With DFT-r2SCAN, we obtain for recoil-free γ-ray resonance absorption by osmium-189 in RbOsO₄F (#12) a quadrupole coupling (Os) of 6.42 mm/s, a field gradient Vzz (Os) of 9.01 ×10²¹ V/m² and a field gradient's asymmetry (Os) of 0.39.
With DFT-r2SCAN, we obtain for recoil-free γ-ray resonance absorption by osmium-189 in UNpNiOs intermetallic (#216) a quadrupole coupling (Os) of 0.20 mm/s, a field gradient Vzz (Os) of 0.28 ×10²¹ V/m² and a field gradient's asymmetry (Os) of 0.00.
Calculations on the 189Os Mössbauer spectrum of La6OsPt2Cl3 (C2/m) with r2SCAN+rVV10 yield a quadrupole coupling (Os) of -8.80 mm/s, a field gradient Vzz (Os) of -12.4 ×10²¹ V/m² and a field gradient's asymmetry (Os) of 0.13.
Calculations on recoil-free γ-ray resonance absorption by osmium-189 in C₄H₁₂FNO₄Os (#39) with r2SCAN+rVV10 yield a quadrupole coupling (Os) of 5.62 mm/s, a field gradient Vzz (Os) of 7.88 ×10²¹ V/m² and a field gradient's asymmetry (Os) of 0.45.